compound & method & remark & solute-vacancy binding energy [eV] & exchange barrier [eV] & activation energy of the solute's diffusion [eV] & log10 of the solute's D in cm²/s \\
\hline
copper containing trace antimony at 350 °C under an applied −1.5 GPa & LDA & positive pressure is hydrostatic tension & 0.608 & 0.494 & 1.73 & -16.04 \\